* Si_Pt in Pt(111) (site depth 2.3 Å): r2SCAN+rVV10 on rescaled rev-vdW-DF2 geometries (remark: the same calculation in rev-vdW-DF2 missed its lab check on pure metals) substitutional formation energy E_form (Si supplied by solid silicon, Pt removed to solid platinum) -1.61 eV, solute segregation energy (zero at the corresponding site 4.6 Å deep, negative where this site is more stable) -0.17 eV